Computed values

Within DFT-r2SCAN, β-NiH is found to have an unscreened Drude plasma energy of 5.84 eV, a localized surface plasmon resonance quality factor −ε_1/ε_2 at 633 nm of 0.46, a solar absorptance of an opaque sample of 37 %, a visible light transmittance of a 10 nm film of 40 % and a ⟨ε_2^inter⟩ (800–2500 nm) of 25.
ordered ScPtGe0.5Si1.5 (Cm) was studied in DFT-r2SCAN, where its shear modulus G equals 64.4 GPa, its elastic modulus equals 167 GPa, its Poisson coefficient equals 0.30, its ρ equals 8.09 g/cm^3, its K equals 136 GPa and its A_U equals 0.47.
C13H10Cl2N2O (P-1) was studied in r2SCAN+rVV10, where its electron effective mass along a direction 15° from [101] equals 5.1 m_0, its electron effective mass along a direction 20° from [1−1−1] equals 21 m_0 and its effective electron mass along a direction 21° from [010] equals 38 m_0.
Within DFT-r2SCAN, ordered Mg0.5Zn1.5Au (Immm) is found to have an electric field gradient (EFG) V_zz at magnesium nuclei of 1.43 ×10²¹ V/m², an electric field gradient asymmetry η at the magnesium nucleus of 0.29, a Mg NQCC (absolute value) of 6.86 MHz and a max. NQR freq. (Mg) of 2.03 MHz.
AgCuPtO4 (Imma) was studied in r2SCAN+U, where its mean Bader charge on silver atoms equals 0.82 e, its mean Bader charge on copper atoms equals 1.20 e, its mean Bader charge on platinum atoms equals 1.69 e and its mean Bader charge on oxygen atoms equals -0.93 e.
batisite (Na2BaTi2Si4O14) (Ima2) was studied in DFT-r2SCAN, where its E(VB) − E(VB−1) equals 0.10 eV.
Zr3GeAs2 (Immm) was studied in DFT-r2SCAN, where its volume per atom equals 20 Å^3/atom.
Within DFT-r2SCAN, LuPuO4 (P4/mmm) is found to have a hole effective mass m_h* in the (001) plane of 0.76 m_0 and a m_h* (∥ c) of 3.2 m_0.